Calculated properties

When CuIn2SnBi (P3m1) is calculated with optB88-vdW, the mean atomic volume is 27.6 A^3/atom.

When Al2CuPt2Zr3Mg (Amm2, No. 38) is calculated with HSEsol, the mean atomic volume is 17.4 A^3/atom.

When HfZn2Si (P4/mmm) is calculated with optB88-vdW, the E_form is -0.29 eV atom⁻¹.

When Cu3Rh2 (I4/mmm, No. 139) (P = 16 GPa) is calculated with PBEsol (remark: without LO-TO splitting), the maximum zone-center phonon frequency (no LO-TO splitting) is 295 cm⁻¹.

When ordered Sc0.25Ga0.5Al0.25N (P2/m, No. 10) is calculated with MACE-MPA-0 (machine-learned potential), the bulk modulus B is 213 GPa.

When orthorhombic ZnGeN2 (Pna21) (+2% uniaxial strain along [100], other dimensions held) is calculated with PBEsol, the static dielectric constant ε_0 is 11.0.

We ran PBEsol on ordered PbS0.8Te0.2 (P3m1, No. 156) (remark: doubtful) and found that its ε_∞ (isotropic average) is 10.09 and its long-wavelength refractive index n_∞ averaged over polarisation directions is 3.177.

We ran HSE06+D3(BJ) on ordered TlGaS0.5Te1.5 (P3m1, No. 156) and found that its mean atomic volume is 29.7 A^3/atom.